Simulation summary

formula, symmetry, method, result
La2Ni4P3, #119, hybrid DFT (HSE06), density of states within about 0.4 eV of the Fermi level 0.199 states/eV per atom
Hf5ZrO6, #174, MACE-MPA-0 (machine-learned potential), transverse speed of sound in a polycrystal 2.030 km/s; elastic Debye temperature 291.3 K